Compound  System  Functional  Remark  Equilibrium charge state at EF = E_VBM of Si [e]  Thermodynamically stable charge state for EF at the Si CBM [e]
O vacancy near the interface of HfO2/SiO2 on Si(001) (model 2)  1.1 Å deep in a-HfO2, measured from interface 3, the 2nd SiO2/HfO2 interface, coordinated by 2 Hf and 1 Si  TASK  one site in one model; shallow levels aren't counted; includes a wider rearrangement of the stack; a lower structure may be missing  2  0.00
H_i close to the Si(001)–SiO2 boundary  0.6 Å from interface 1 in a-SiO2, bonded to 2 Si for q = +1 and to 1 Si for q = -1  HSE06 hybrid DFT  one site in one model; shallow levels aren't counted; its depth differs with its charge  1  -1